Computed values

Crystal & Space group & Theory & Result \\
\hline
In(OH)3 & Cc, No. 9 & DFT-r2SCAN & E_compound − E_competing phases 20 meV/atom \\
La3Fe2H15 & R3m & DFT-r2SCAN & E_compound − E_competing phases 2 meV/atom \\
CaMgSi2O6 & P-1, No. 2 & DFT-r2SCAN & E_compound − E_competing phases 34 meV/atom \\
IrB & P63/mmc, No. 194 & DFT-PBE & E_compound − E_competing phases 23 meV/atom \\
BaPt2 & P6/mmm & DFT-PBE & E_compound − E_competing phases 21 meV/atom \\
Ag3Cd2 & P-3m1, No. 164 & DFT-r2SCAN & E_compound − E_competing phases 50 meV/atom; electronic density of states at the Fermi level N(EF) 0.31 per eV per atom \\
Rh2Ir2Pt & C2/m, No. 12 & DFT-r2SCAN & E_compound − E_competing phases 38 meV/atom; electronic density of states at the Fermi level N(EF) 1.15 per eV per atom \\
CsHg & R-3m, No. 166 & r²SCAN+rVV10 & E_compound − E_competing phases 16 meV/atom; electronic density of states at the Fermi level N(EF) 0.59 per eV per atom \\